Simulation summary

ScCo₃Si₂ (No. 12) was studied in r2SCAN meta-GGA, where its electrons per atom (filled shells, Sc 3d) equals 1.9, its band centre from the Fermi level (filled shells, Sc 3d) equals -2.27 eV, its electrons per atom (filled shells, Co 3d) equals 8.0, its band centre from the Fermi level (filled shells, Co 3d) equals -1.99 eV, its electrons per atom (filled shells, Si 3p) equals 3.1 and its band centre from the Fermi level (filled shells, Si 3p) equals -3.82 eV.